HSE06 run on ReNi₅ [Cmmm] finished: volume per atom = 11.1 Å³ per atom
r2SCAN run on Hf2Zr4Ga3N3 [P1] finished: avg. distance from Zr to its 3 NNs = 2.274 Å